| Crystal | Symmetry | Method | Result |
|---|---|---|---|
| trigonal NbTi₃Hf₂C₂N₄ | P3̄m1 | DFT (PBEsol) | volume per atom 10.4 Å³/atom |
| monoclinic ReTiO₄ | P2/c | r²SCAN+rVV10 | total magnetic moment per atom 0.00 μB per atom |